Computed values

At the r2SCANh level, Mg3HgSn4As8 in P-4 shows a volume of 27.6 Å³ per atom.